Computed values

Compound  Symmetry  Theory  Electronic mean free path ℓ at room temperature calculated with r²SCAN [nm]
PtLi2H2  Immm, No. 71  phonons alone in r2SCAN, at 300 K  55.6
Th3B2C3  P2/m, No. 10  phonons alone in r2SCAN, at 300 K  4.5
K5H2  R-3m  phonons alone in r2SCAN, at 300 K  49.7
SnCuY  P63mc, No. 186  phonons alone in r2SCAN, at 300 K  33.5